Computed values

With ωB97X-D3(BJ), we obtain for the protonolysis reaction SiH₂I₂(g) + CH₃CH₂OH(g) → SiHI₂OCH₂CH₃(g) + H₂(g) a d(Si-H) for the reacting bond of reactant 1 of 1.48 Å, a Mayer bond order of the first reactant's reacting silicon–hydrogen bond of 0.94, a q(Si) (Hirshfeld, reactant 1) of 0.24 e, a reacting H-O bond distance in reactant 2 of 0.96 Å and a Mayer bond order of the second reactant's reacting hydrogen–oxygen bond of 0.98.

Calculations on the aqueous cleavage of the Si-Si bond of Si(OH)₃-SiH₂PH₂ (a cluster model of phosphorus-doped silicon) by HF₂⁻ (3 extra explicit H2O, [etchant] = 1 M, associative pathway) with LC-ωPBE-D3(BJ)/SMD//B3LYP-D4 (remark: this method missed its lab check) yield a ΔG_RC relative to isolated reactants (T = 25 °C) of 14.2 kJ mol⁻¹, a first transition-state free energy with respect to infinitely separated reactants (silicon–fluorine bond formation and hydrogen transfer, 25 °C) of 52.1 kJ mol⁻¹, a ΔG(INT1, adduct) at 25 °C relative to separated reactants of 43.0 kJ mol⁻¹, a ΔG_TS2 (Si-Si breaking, T = 25 °C, relative to the free reactants) of 77.4 kJ mol⁻¹, a G(INT2) − G(separated reactants) at 25 °C (bond broken, new group on the center) of 51.3 kJ mol⁻¹ and a ΔG_PC relative to isolated reactants (T = 25 °C) of -94.4 kJ mol⁻¹.

With r2SCAN, we obtain for an O atom (bonded to 3 In; 3.52 Å from the defect) at interstitial H (charge -1; as a hydroxyl; nearest metals Ga at 2.5 Å, In at 2.6 Å, Ga at 2.8 Å, In at 2.9 Å and Ga at 2.9 Å) in amorphous In-Ga oxide (In:Ga = 1:2) (remark: not checked against measurements; a learned potential made the glass; metals trap two of the electrons, and in HSE06 such forms are almost never as stable as charge +1; includes a lasting rearrangement of the glass; without the cell's charged background, about 0.2 eV higher per unit of positive charge; with the core hole its sign may differ) an O 1s XPS binding energy shift (initial-state approximation) referenced to the mean of all O sites in the defect-free film of -0.51 eV and an initial-state oxygen 1s core-electron binding energy minus that of the same atom without the defect of 0.01 eV.

Calculations on the etch step (*O)SiF3 + HF(g) → *OH + SiF4(g) (HF breaking the last Si-O back bond; once the site has reacted with 2 HF) on a-SiO₂ with 4.1 OH/nm² (one Si at the site coordinated before the step to F at 1.56, 1.57 and 1.57 Å and O at 1.60 Å, 1.45 nm² simulation cell) with transition-state theory on ωB97M-V//r2SCAN+rVV10 with a CCSD(T) cluster correction (remark: r2SCAN+rVV10 missed its lab check on barriers; a lower path may exist; one patch of a glass that a learned potential made; one site of one small amorphous model; the surface is metastable, as it has a lower form) yield a log10 of the rate constant (s⁻¹) from the adsorbed state at 25 °C of -12.2, a log10 of the rate constant (s⁻¹) from the adsorbed state at 250 °C of -1.8 and a log10 of the rate constant (s⁻¹) from the adsorbed state at 600 °C of 3.8.

With LAK on r2SCAN geometries, we obtain for rhombohedral InGaZnO₄ (R3m) with Br substituting for 2.78% of the O (1.4×10²¹ dopants per cm³) (Ga and Zn in different layers, q = 0 dopant with periodic images, nearest neighbors 1 Ga and 3 Zn, r2SCAN lattice of the undoped host, site point group m, no SOC) (remark: the same calculation in HSE06 missed its lab check) a Drude effective mass in the c direction of the dopant-free host with the same number of electrons in rigid bands of 0.518 m0 and an optical effective mass for E ⊥ c (pure host, rigid bands, equal electron count) of 0.444 m0.

With harmonic transition-state theory on RPBE//rev-vdW-DF2, we obtain for the reaction HCOOH* → COOH* + H* on Ru(0001) precovered with 5.9 CO per nm² (1.02 nm² cell) (remark: the barrier may be too high, as the path starts above the reactants' lowest state) a log10 of the site-normalized backward rate constant in s⁻¹ at unit coverages, 300 °C of 4.3.

With HSE06 on r2SCAN geometries, we obtain for a Ga atom (neighbours O at 1.83, 1.85, 1.87 and 1.88 Å; nearest metal Ga at 2.87 Å; 3.97 Å from the defect) at interstitial H (charge +1; as a hydroxyl; nearest metals Ga at 2.3 Å, Ga at 2.4 Å, Ga at 2.6 Å, Zn at 2.6 Å and Zn at 3.0 Å) in amorphous Ga-Zn-O with Ga:Zn = 2:1 (remark: such values missed their lab check; a learned potential made the glass) a quadrupole interaction constant C_Q of the ⁷¹Ga nucleus of -6.8 MHz and an electric field gradient asymmetry parameter of 0.39.

Calculations on Al₆Re in Cmcm, No. 63 (off-stoichiometric, +0.2 at.% Re) with r2SCAN + dilute-defect thermodynamics (remark: this method missed its lab check on diffusion in compounds; a lower path may exist) yield an apparent activation energy of a-axis diffusion by the Re interstitial mechanism at 300 °C, including defect formation and migration of 2.31 eV.

Calculations on a Ga atom (bonded to 3 O at 1.82 to 1.96 Å and 1 Zn at 2.40 Å; 2.0 Å from the defect's centre; 2.6 Å into the amorphous InGaZn4O7 from the interface) at an O vacancy (charge 0; 2.0 Å into the amorphous InGaZn4O7 from the interface) in a stack of amorphous HfO₂/amorphous InGaZn₄O₇ heterostructure with HSE06 ΔSCF (remark: atoms' shifts narrowly missed their lab check; one small model of the interface; includes a wider rearrangement of the stack; atoms move off their sites) yield a Ga 2p core-level shift relative to the same atom in the defect-free structure of -0.52 eV.

With r2SCAN+rVV10, we obtain for F- and NH-bearing amorphous Si₃N₄, restructured, with 5.2 HF/nm² adsorbed (surface area of 1.16 nm² per cell) (remark: a rebuilt layer, which a real surface needn't reach; one patch of a glass that a learned potential made) a ⟨q_Bader⟩ before modification, lifted surface Si bonded to 2 added F of 3.24 e, a final mean Bader charge on lifted surface Si with 2 bonds to added F of 3.35 e, a mean intact Si–N back-bond length prior to modification for a raised surface Si atom that binds 2 added F of 1.744 Å and an average length of the remaining back bonds to N on the modified surface, for lifted surface Si binding 2 added F of 1.674 Å.

Calculations on a titanium atom occupying an aluminum lattice site (Ti_Al) in aluminum arsenide (total magnetic moment 1 μB for q = 0 and 2 μB for q = -1) with r2SCAN (remark: such values missed their lab check) yield an E_rel (q = 0, from the q = -1 geometry) of 0.11 eV, a Huang–Rhys factor on the q = 0 potential energy surface, starting from the q = -1 structure of 4.0, a ħΩ (charge 0, 0/-1 configuration coordinate) of 25 meV, an E_rel (q = -1, from the q = 0 geometry) of 0.11 eV, a Huang–Rhys factor on the q = -1 potential energy surface, starting from the q = 0 structure of 3.9 and a ħΩ (charge -1, 0/-1 configuration coordinate) of 25 meV.

With r2SCAN, we obtain for an O atom (bonded to 1 In, 2 Ga and 1 Zn; 2.72 Å from the defect) at an O vacancy (charge 0; the missing O was bonded to 3 In; nearest metals In at 1.8 Å, In at 2.0 Å, In at 2.5 Å, Zn at 3.4 Å and Ga at 3.5 Å) in amorphous 2:3:1 indium-gallium-zinc oxide (remark: such values missed their lab check; a learned potential made the glass) a ¹⁷O quadrupole coupling constant (C_Q) of 2.01 MHz and an electric field gradient asymmetry parameter of 0.67.

Calculations on As on N's site next to Zn on Ga's site in wurtzite GaN in P63mc (charge 0, spin 1/2, about Cs symmetry, nucleus: N with 3 Ga at 1.92 to 1.93 Å and 1 Zn at 1.96 Å, 3.25 Å from the atom with the most spin, mean of 2 alike) with HSE06 yield a smallest-magnitude principal value of the ¹⁴N hyperfine tensor of 3.84 MHz, a ¹⁴N HFC principal value A_ii (second largest in magnitude) of 3.89 MHz, an A(¹⁴N) principal value (largest in magnitude) of 15.4 MHz and a core spin-polarisation contribution to the ¹⁴N Fermi contact term of -3.79 MHz.

Calculations on an O atom (bonded to 1 In and 3 Zn; 3.59 Å from the defect) at two interstitial H from a split H2 (charge 0; as one H on metal and a hydroxyl; the metals nearest to either H are Zn at 1.7 Å, Zn at 1.7 Å, Zn at 2.3 Å, Zn at 2.4 Å and Zn at 2.6 Å) in amorphous In-Zn-O with In:Zn = 1:5 with LAK on r2SCAN geometries (remark: such values missed their lab check; a learned potential made the glass) yield a ¹⁷O quadrupole coupling constant (C_Q) of 1.86 MHz.

With r2SCAN+rVV10, we obtain for K on Zn's site in MgZnSe2 in P-4m2 (an ordered alloy) a closest potassium–selenium distance, charge state 0 of 2.93 Å and a Δr(K) from the lattice site, q = 0 of 0.42 Å.

With ωB97X-D3(BJ), we obtain for the TS of the protolysis Ta(CH₃)₃(NH₂)Cl(g) + NH₃(g) → Ta(CH₃)₃(NH₂)₂(g) + HCl(g) (singlet PES) a magnitude of ν_imag of 532 cm⁻¹ and a total Hirshfeld charge of the reactant 1 fragment of -0.07 e.